RhCl(PF3)2 on Rh(100) by rev-vdW-DF2 (remark: a bond is so stretched that an adsorbate may be little more than its pieces; some starts fell apart, so it may be short-lived) → ΔZPE_ads -0.03 eV, q_ads (Bader) -0.37 e, ΔΦ_ads at an area of 1.82 nm² per adsorbate 0.18 eV, highest-frequency harmonic mode of the adsorbate 823 cm⁻¹
HF* on Al-terminated Ni2Al3(10-11) by rev-vdW-DF2 → ΔZPE_ads 0.01 eV, q_ads (Bader) -0.21 e, ΔΦ_ads at an area of 1.21 nm² per adsorbate 0.02 eV, highest-frequency harmonic mode of the adsorbate 2847 cm⁻¹
SiF3I adsorbed on Si-terminated Mo5Si3(110) by rev-vdW-DF2 → ΔZPE_ads 0.01 eV, q_ads (Bader) -0.02 e, ΔΦ_ads at an area of 1.01 nm² per adsorbate -0.48 eV, highest-frequency harmonic mode of the adsorbate 950 cm⁻¹